Simulation summary

We ran TASK on the oxygen vacancy (V_O) after addition of H and F, in the interfacial region of amorphous SiO2 on amorphous InGaZnO4 (model 2) (0.4 Å into the amorphous SiO2 from interface 1) (remark: one site in one model; includes a wider rearrangement of the stack; its depth differs with its charge; the same calculation in HSE06 missed its lab check) and found that its transition level above valence band of amorphous InGaZnO4 (+2/0) is 2.04 eV.
We ran r²SCAN on near-interfacial V_O defect containing 2 added H atoms, a-HfO2 on a-InGaZnO4 (5.7 Å into the amorphous HfO2 from interface 1) (remark: one site in one model; one charge is only metastable; the same calculation in HSE06 missed its lab check) and found that its transition level above valence band of amorphous InGaZnO4 (+2/0) is 2.80 eV.
When O_i near the a-Al2O3/a-InGaZnO4 interface (2.3 Å into the amorphous InGaZnO4 from interface 1, bonded to 2 O at charge +2, bonded to 2 Ga + 1 Zn at charge -2) is calculated with TASK (remark: one site in one model; a metastable level in HSE06; the glass itself may hold the carrier; includes a wider rearrangement of the stack; the defect moves or rebonds away from this site; not converged with the cell's size; the same calculation in HSE06 missed its lab check), the transition level above valence band of amorphous InGaZnO4 (-1/-2) is 0.68 eV.